Computed values

* amorphous Ga-Zn mixed oxide with a molar Ga-to-Zn ratio of 2:1, O atom (bonded to 2 Ga and 1 Zn; to 1 Ga and 2 Zn without the defect; 3.31 Å from the defect) at interstitial H (charge -1; as a hydroxyl; nearest metals Zn at 2.4 Å, Zn at 2.5 Å, Zn at 2.6 Å, Zn at 2.8 Å and Ga at 2.8 Å): DFT-r2SCAN (remark: such values missed their lab check; a learned potential made the glass; metals trap two of the electrons, and in HSE06 such forms are almost never as stable as charge +1; includes a lasting rearrangement of the glass) oxygen-17 quadrupolar coupling C_Q 5.00 MHz, η_Q 0.61
* InGaZnO₄ in the amorphous phase, In atom (bonded to 6 O; 2.65 Å from the defect) at interstitial H (charge +1; as a hydroxyl; nearest metals In at 2.4 Å, In at 2.7 Å, Zn at 2.8 Å, Ga at 2.8 Å and In at 2.9 Å): LAK on r2SCAN geometries (remark: such values missed their lab check, which had only other elements; a learned potential made the glass) ¹¹⁵In quadrupole coupling C_Q (eQV_zz/h) 146 MHz
* CHC adlayer/C49-TiSi₂(021) (Si-terminated, a < c < b), 1.36 nm² cell: rev-vdW-DF2 (remark: not checked against measurements; the surface itself rearranges) adsorbate formation energy averaged over the layer, 5.2 nm⁻², with chemical potentials set by CH₄(g) and H₂(g) 2.65 eV, adsorbate formation energy averaged over the layer, 7.4 nm⁻², with chemical potentials set by CH₄(g) and H₂(g) 2.83 eV, adsorbate formation energy averaged over the layer, 8.1 nm⁻², with chemical potentials set by CH₄(g) and H₂(g) 2.88 eV, adsorbate formation energy averaged over the layer, 8.8 nm⁻², with chemical potentials set by CH₄(g) and H₂(g) 2.95 eV, adsorbate formation energy averaged over the layer, 11.1 nm⁻², with chemical potentials set by CH₄(g) and H₂(g) 3.15 eV, adsorbate formation energy averaged over the layer, 14.7 nm⁻², with chemical potentials set by CH₄(g) and H₂(g) 3.57 eV
* (001)-oriented TiO₂/GeO₂ superlattice in the rutile structure, 7 and 1 cation planes in turn, stress-free, space group C2/m: r2SCAN+rVV10 (remark: not checked against measurements) average bond length d_av of Ti 1.951 Å, shortest Ti bond length 1.900 Å, effective number of nearest neighbors around Ti 5.9, maximum Ti displacement from the ideal position 0.08 Å, average bond length d_av of Ge 1.902 Å, shortest Ge bond length 1.886 Å
* a-InGaZnO (In:Ga:Zn = 4:2:3), Zn atom (bonded to 3 O and 1 H; to 4 O without the defect; 1.94 Å from the defect) at an O vacancy holding two H (charge +2; as one H on metal and a hydroxyl; the missing O was bonded to 1 In, 1 Ga and 2 Zn; nearest metals Ga at 1.8 Å, Zn at 2.1 Å, In at 2.5 Å, Zn at 2.9 Å and Zn at 3.5 Å): DFT-r2SCAN (remark: not checked against measurements; a learned potential made the glass; without the cell's charged background, about 0.2 eV higher per unit of positive charge; with the core hole its sign may differ) initial-state Zn 1s core-level binding energy shift relative to the Zn average in the defect-free film 1.15 eV, initial-state Zn 1s core-level binding energy shift relative to the same atom in the defect-free structure 0.63 eV
* α-MoSi₂: LAK (remark: not checked against measurements) (ρ₀λ)_a, constant mean free path 70.3 ×10⁻¹⁶ Ω m², ρ₀λ product along c (constant mean free path approximation) 59.2 ×10⁻¹⁶ Ω m², (ρ₀λ)_avg, average over transport directions, constant mean free path 66.2 ×10⁻¹⁶ Ω m²
* amorphous SiO2 with 4.1 OH per nm², Mo(CO)6 adsorbed on a full inhibitor layer of butyltrihydroxysilane (bound by Si(nBu)(OH)3 + H* → SiC4H11O2* + H2O; 2.8 per nm²), 1.45 nm² cell: transition-state theory on r2SCAN+rVV10 (remark: not checked against measurements; one patch of a glass that a learned potential made; the slab has a lower form; with estimated vibrations) Arrhenius activation energy of molecular desorption at 250 °C 0.56 eV, log10 of the attempt frequency for molecular desorption in s⁻¹ at 250 °C 16.4, log10 k_des (k_des in s⁻¹) for desorption of the intact molecule at 150 °C 9.8, log10 k_des (k_des in s⁻¹) for desorption of the intact molecule at 250 °C 11.1, log10 k_des (k_des in s⁻¹) for desorption of the intact molecule at 350 °C 11.9
* MoP in P-6m2, free-standing 0.8 nm thick (0001) film, 5 atomic layers, both faces P-terminated, 300 K, current along [1-100]: PBEsol on rescaled r2SCAN geometries (remark: not checked against measurements) G_ball/W 8.51 G₀/nm, specific ballistic conductance G_b/A 0.835 ×10¹⁵ S/m², ballistic conductance per unit area relative to bulk 1.35, σ/σ_bulk (same constant τ) 0.576
* gaseous HfClBr2, name: dibromochlorohafnium: PBE0-D3(BJ)//ωB97X-D3(BJ) (remark: not checked against measurements) IP_vert 7.88 eV, AIE 7.61 eV, vertical electron affinity 1.21 eV, adiabatic electron affinity 1.22 eV, negative-ion vertical detachment energy 1.34 eV
* Se-site-doped 2H-WSe₂ (P63/mmc) with an atomic ratio As/(Se + As) of 1.56% (5.0×10²⁰ cm⁻³), bulk layered crystal, periodic array of neutral dopants, at the undoped r2SCAN+rVV10 lattice, no spin-orbit coupling: LAK on r2SCAN+rVV10 geometries (remark: the same calculation in HSE06 missed its lab check) calculated energy gap change of the dopant-free host with an equal number of holes in a homogeneous neutralizing background 0.001 eV
* organosilicate glass (SiCOH) with CH2 as a quarter of its bridges (modelled as Si32C16O48H32), reaction Si-O + HBr → Si-Br + H-O of one molecule with one Si-O bond, at one 1.6 Å bond picked as typical, with the attacked Si bonded to 4 O, and the leaving O to 2 Si at an angle of 158° to the bond, with the molecule beside it, before it reacts: r2SCAN+rVV10 (remark: the glass is a bond-switching model) distance between the attacked Si and the leaving O 1.60 Å, interatomic distance from the attacked Si center to the Br of the reacting molecule 4.47 Å, separation between the incoming molecule's Br and the transferred H 1.43 Å, distance of the transferred hydrogen atom from the leaving oxygen atom 3.88 Å
* NH₂ adsorbed on the clean Cu(111) surface, coverage 1.14 per nm², intact: RPA@PBEsol//r2SCAN+rVV10 adsorption energy (negative if bound) -2.29 eV
* reaction Ru(acac)(CO)* → Ru(CO)* + acac* on Ru/Si-terminated CsCl-type RuSi(110), acac: acetylacetonate: harmonic transition-state theory on optB88-vdW//rev-vdW-DF2 (remark: the same calculation in rev-vdW-DF2 missed its lab check on barriers) log10 k_f(200 °C) in s⁻¹ 3.6, log10 k_f(300 °C) in s⁻¹ 5.3, log10 k_f(400 °C) in s⁻¹ 6.6, log10 of the reverse rate constant in s⁻¹ at 300 °C, per site at unit coverages 13.1
* fivefold site of GaF₃(01-12), reaction Ga(acac)2* + F* → Ga vacancy + GaF(acac)2(g) at a top Ga atom (originally bonded to 5 F), 2.01 nm² cell: r2SCAN+rVV10 (remark: not checked against measurements; a state may be metastable) energy to desorb the etch product 4.77 eV
* pair of neutral Ar and Au atoms in vacuum, lowest electronic state found, spin-unrestricted: scalar-relativistic r2SCAN S² expectation value at an internuclear distance of 1.3 Å 0.76, S² expectation value at an internuclear distance of 1.4 Å 0.76, S² expectation value at an internuclear distance of 1.5 Å 0.76, S² expectation value at an internuclear distance of 1.6 Å 0.76, S² expectation value at an internuclear distance of 1.8 Å 0.76, S² expectation value at an internuclear distance of 2 Å 0.76
* [WOF₆]²⁻(aq), pentagonal bipyramidal, singlet: ωB97M-V/SMD//B3LYP-D4 with 12 explicit outer waters total intrinsic atomic orbital (IAO) charge on the outer waters -0.34 e
* polar orthorhombic (Pca21) HfO2 with Sc on 12.5% of the cation sites and compensating vacancies on 3.12% of the O sites, stress-free, one quasi-random Hf28Sc4O62 cell, uniform polarization reversal through the tetragonal structure: r2SCAN+rVV10 (remark: not checked against measurements) activation barrier for ferroelectric switching 58.2 meV per formula unit, ΔE between final and initial polarization states, E_final − E_initial, with dopants kept on their original sites 23.6 meV per formula unit, c-axis spontaneous polarization, half the polarization change on switching 43.2 μC cm⁻²
* 1-dimethylamino-2-propanol adsorbed on hydroxylated α-Al2O3(0001), with 15.3 bridging OH per nm², coverage 0.73 per nm², intact: r2SCAN+rVV10 shortest hydrogen-to-acceptor distance, O-H···O, with the H from the adsorbate 1.63 Å, largest change in d(O–H) from the free to the adsorbed molecule 0.028 Å
* alpha-alane (AlH₃): RPBE//rev-vdW-DF2 (remark: not checked against measurements) heat of formation 0.06 eV atom⁻¹ [measured: formation enthalpy -12 kJ/mol (hexagonal, 298.15 K)]
* gas-phase reaction WO2F2 + SiH4 → WO2HF + SiH3F: PBE0-D3(BJ) (remark: not checked against measurements) apparent enthalpy barrier of the single step at 298 K, relative to infinitely separated reactants 61.9 kJ mol⁻¹, activation entropy at 298 K and 1 bar for a single step, relative to separated reactants -138 J/(mol K)
* the aqueous cleavage of the Si-N bond of Si(NH2)3-N(SiH3)2 (a cluster model of silicon nitride) by water (helped by HF), 3 further explicit waters, etchant at 1 mol/L, associative path: ωB97M-V/SMD//B3LYP-D4 (remark: this method missed its lab check; the change with temperature is unreliable; probably overstates the barrier, as another protonated group would leave first; ωB97M-V's Si-N barriers are far below those from measured etch rates) overall free-energy barrier ΔG‡ (80 °C, largest climb from the reactants or any earlier minimum) 94.3 kJ mol⁻¹, log10 of the pseudo-first-order Eyring rate constant per bond in s⁻¹ at 80 °C and 1 mol/L etchant -1.1
* single La impurity in hydrogenated a-SiC with 42% H, charge +1, mean over cells: DD-PBE0 on r2SCAN geometries (remark: not checked against measurements; the glass is a bond-switching model; a lower path may be missing) migration barrier over 10 Å from the lowest-energy site 2.90 eV
* CH₂OH_ad → HCHO_ad + H_ad on PtSi (011) (Si-terminated, axes b < a < c): r2SCAN+rVV10//rev-vdW-DF2 (remark: the same calculation in rev-vdW-DF2 missed its lab check) barrier height from the adsorbed reactant to the transition state 0.86 eV
* clean Si₀.₅Ge₀.₅(100)-p(2×2) surface with buckled dimers, recoil ejection of Si from the surface, kick 50° from the outward normal at a random open azimuth to the Si atom, which has 3 Si-Ge bonds to the surface and lies 0.88 Å below the highest atom, 1.22 nm² cell at 0 K, one trajectory after a recoil of 7.029 eV: r2SCAN molecular dynamics out-of-plane kinetic energy of the silicon atom at 115.31 fs 0.38 eV, out-of-plane kinetic energy of the silicon atom at 148.07 fs 0.25 eV